Simulation summary

Compound	Symmetry	Case	Method	Remark	Substitution energy [eV]
monoclinic In₅GaP₃As₃	Pm, #6	Al at the In position (site 2 of 5), site fraction 1/10	r2SCAN meta-GGA	-	-0.63
tetragonal HfCuSn	P4/nmm, #129	Zr at the Hf position, site fraction 1/8	r2SCAN meta-GGA	doubtful: it includes the strain energy of another functional's geometry	-0.45
orthorhombic CaIrPtSi₂	Cmme, #67	Ag at the Ir position, site fraction 1/6	r²SCAN+SOC	doubtful: it includes the strain energy of another functional's geometry	2.13
orthorhombic Mg₆ZnGa	Amm2, #38	In at the Ga position, site fraction 1/8	MACE-MPA-0 (machine-learned potential)	-	0.04
Y3Si2	P4/mbm	Gd substituting for Y (4-fold site), 1 in 18	PET-OMat-S (machine-learned potential)	-	0.16
monoclinic AcAlS₃	C2/m, #12	As at the S position (next to 2 Al), site fraction 1/18	PET-OMat-S (machine-learned potential)	-	2.71
1T-PtSe2	P-3m1	Lu substituting for Pt, 1 in 9	r²SCAN+D3(BJ)	-	-2.53
tetragonal GdCo₉Si₂	I4₁/amd, #141	Mn at the Co position (12-fold site), site fraction 1/18	SevenNet-0 (machine-learned potential)	-	0.00